DFT results

At the GGA-PBEsol level, the (100) surface of InPS2Se2 (C2) (14.7 Å film) shows a surface energy of 0.30 J/m2.

At the GGA-PBEsol level, a Hf_Zr center (11-fold site) in Zr6AuBi2 (No. 157) (1 in 18) shows a density of states within about 0.4 eV of the Fermi level of 0.732 states/eV per atom.